First-principles data

ordered Si0.5Ge0.5 (space group Cm), neutral vacancy on the Si sublattice (site 5 of 5), 30-atom cell; DFT-PBEsol; average displacement of first-nearest-neighbor atoms away from the defect site: -0.341 Å; displacement d_max of the most displaced host atom: 0.362 Å
ordered Hg0.5Zn0.5Se (space group R3m), neutral Hg on the Zn site, 28-atom cell; DFT-r2SCAN; average displacement of first-nearest-neighbor atoms away from the defect site: 0.180 Å; displacement d_max of the most displaced host atom: 0.181 Å
Ga3In3P5As (space group P3m1), neutral As on the Ga site (site 1 of 3), 36-atom cell; DFT-PBE; average displacement of first-nearest-neighbor atoms away from the defect site: 0.109 Å; displacement d_max of the most displaced host atom: 0.168 Å
Mn2Na14O9 (space group P-3), neutral vacancy on the O sublattice (site 2 of 3), 25-atom cell; DFT-r2SCAN (remark: doubtful: the result may have an error that comes from the set-up or the analysis); average displacement of first-nearest-neighbor atoms away from the defect site: -0.023 Å
ordered Sn0.75Ge0.25O2 (space group P2/m), neutral Ge on the Sn site (site 1 of 2), 24-atom cell; DFT-PBEsol; average displacement of first-nearest-neighbor atoms away from the defect site: -0.111 Å; displacement d_max of the most displaced host atom: 0.128 Å
ordered ScIn0.5Ga0.5O3 (space group R3), neutral vacancy on the O sublattice (site 2 of 2), 40-atom cell; DFT-PBE; average displacement of first-nearest-neighbor atoms away from the defect site: -0.051 Å; displacement d_max of the most displaced host atom: 0.526 Å
Mo2SSeTe2 (space group P3m1), neutral Te vacancy (site 4 of 4), 36-atom cell; rev-vdW-DF2; average displacement of first-nearest-neighbor atoms away from the defect site: -0.075 Å; displacement d_max of the most displaced host atom: 0.080 Å
wurtzite gallium phosphide (space group P6_3mc), neutral vacancy on the P sublattice, 36-atom cell; DFT-PBEsol; average displacement of first-nearest-neighbor atoms away from the defect site: -0.181 Å; displacement d_max of the most displaced host atom: 0.320 Å
cubic Ti3Sb, neutral vacancy on the Sb sublattice, 32-atom cell; DFT-PBEsol; average displacement of first-nearest-neighbor atoms away from the defect site: -0.014 Å; displacement d_max of the most displaced host atom: 0.036 Å
K5Cl4I (space group C2/m), neutral Cl vacancy (site 1 of 2), 30-atom cell; DFT-r2SCAN; average displacement of first-nearest-neighbor atoms away from the defect site: 0.040 Å; displacement d_max of the most displaced host atom: 0.042 Å
InCuPI (space group I2_12_12_1), neutral vacancy on the Cu sublattice, 32-atom cell; DFT-PBEsol (remark: doubtful: the result may have an error that comes from the set-up or the analysis); average displacement of first-nearest-neighbor atoms away from the defect site: -0.168 Å
WHf4C5 (space group R-3m), neutral vacancy on the Hf sublattice (site 2 of 2), 30-atom cell; DFT-PBEsol; average displacement of first-nearest-neighbor atoms away from the defect site: 0.101 Å; displacement d_max of the most displaced host atom: 0.105 Å
In2PAs (space group P-4m2), neutral As vacancy, 32-atom cell; DFT-PBEsol; average displacement of first-nearest-neighbor atoms away from the defect site: -0.346 Å; displacement d_max of the most displaced host atom: 0.470 Å
SnGe7 (space group P3m1), neutral Sn-on-Ge antisite (site 3 of 7), 32-atom cell; DFT-PBEsol; average displacement of first-nearest-neighbor atoms away from the defect site: 0.108 Å; displacement d_max of the most displaced host atom: 0.139 Å
In2Al3AsSb4 (space group Cm), neutral Sb-on-Al antisite (site 2 of 3), 30-atom cell; DFT-PBE; average displacement of first-nearest-neighbor atoms away from the defect site: 0.258 Å; displacement d_max of the most displaced host atom: 0.275 Å
ordered Mg0.6Zn0.4O (space group R-3m), neutral vacancy on the O sublattice (next to 3 Mg and 3 Zn), 40-atom cell; DFT-PBEsol; average displacement of first-nearest-neighbor atoms away from the defect site: -0.036 Å; displacement d_max of the most displaced host atom: 0.122 Å
Zr4CuHg (space group P4/mmm), neutral Cu vacancy, 24-atom cell; DFT-PBE; average displacement of first-nearest-neighbor atoms away from the defect site: -0.041 Å; displacement d_max of the most displaced host atom: 0.061 Å
Bi2TiMoO8 (space group C2), neutral Ti-on-Bi antisite (site 2 of 2), 24-atom cell; DFT-PBE; average displacement of first-nearest-neighbor atoms away from the defect site: -0.102 Å; displacement d_max of the most displaced host atom: 0.296 Å
tantalum disilicide (space group P3_212), neutral vacancy on the Si sublattice, 27-atom cell; DFT-r2SCAN; average displacement of first-nearest-neighbor atoms away from the defect site: -0.031 Å; displacement d_max of the most displaced host atom: 0.108 Å
Al6WTi (space group P4/mmm), neutral Ti on the W site, 32-atom cell; DFT-PBE; average displacement of first-nearest-neighbor atoms away from the defect site: -0.007 Å; displacement d_max of the most displaced host atom: 0.014 Å
Mg6As2BiSb (space group Fmm2), neutral Mg vacancy (10-fold site), 30-atom cell; DFT-PBE; average displacement of first-nearest-neighbor atoms away from the defect site: -0.044 Å; displacement d_max of the most displaced host atom: 0.486 Å
Zr2S3Te (space group P3m1), neutral Zr vacancy (3-fold site), 24-atom cell; PBE+D3(BJ); average displacement of first-nearest-neighbor atoms away from the defect site: -0.077 Å; displacement d_max of the most displaced host atom: 0.306 Å
Zn6S4SeTe (space group P3m1), neutral Te on the S site (site 4 of 4), 36-atom cell; DFT-PBEsol; average displacement of first-nearest-neighbor atoms away from the defect site: 0.218 Å; displacement d_max of the most displaced host atom: 0.222 Å
TiSiC2 (space group P3m1), neutral Ti on the Si site (site 1 of 2), 32-atom cell; DFT-r2SCAN; average displacement of first-nearest-neighbor atoms away from the defect site: 0.097 Å; displacement d_max of the most displaced host atom: 0.107 Å
Cu2LaGe2 (space group I4/mmm), neutral vacancy on the Ge sublattice, 25-atom cell; DFT-PBEsol; average displacement of first-nearest-neighbor atoms away from the defect site: -0.197 Å; displacement d_max of the most displaced host atom: 0.242 Å
InScCS (space group P3m1), neutral vacancy on the S sublattice, 36-atom cell; DFT-PBEsol; average displacement of first-nearest-neighbor atoms away from the defect site: -0.127 Å; displacement d_max of the most displaced host atom: 0.142 Å
GeBiSbTe4 (space group R3m), neutral Te-on-Bi antisite, 28-atom cell; r²SCAN+rVV10; average displacement of first-nearest-neighbor atoms away from the defect site: 0.018 Å; displacement d_max of the most displaced host atom: 0.238 Å
ordered BiSbS0.5Te2.5 (space group Cm), neutral vacancy on the Sb sublattice (site 1 of 2), 30-atom cell; rVV10; average displacement of first-nearest-neighbor atoms away from the defect site: -0.065 Å; displacement d_max of the most displaced host atom: 0.141 Å
ThGeSe (space group I4/mmm), neutral vacancy on the Se sublattice, 30-atom cell; DFT-r2SCAN; average displacement of first-nearest-neighbor atoms away from the defect site: 0.016 Å; displacement d_max of the most displaced host atom: 0.062 Å
CdNiLu4 (space group F-43m), neutral vacancy on the Cd sublattice, 24-atom cell; DFT-PBEsol; average displacement of first-nearest-neighbor atoms away from the defect site: 0.013 Å; displacement d_max of the most displaced host atom: 0.044 Å
monoclinic ferroelectric SnPS3, neutral vacancy on the S sublattice (site 3 of 6), 40-atom cell; rVV10; average displacement of first-nearest-neighbor atoms away from the defect site: -0.228 Å; displacement d_max of the most displaced host atom: 0.243 Å
ordered Ta0.5Nb0.5P (space group Imm2), neutral vacancy on the P sublattice (next to 2 Nb and 4 Ta), 36-atom cell; DFT-PBE; average displacement of first-nearest-neighbor atoms away from the defect site: 0.008 Å; displacement d_max of the most displaced host atom: 0.050 Å